Calculated properties

[r2SCAN+U] FeTlF₄ (#127): ΔHf = -2.44 eV per atom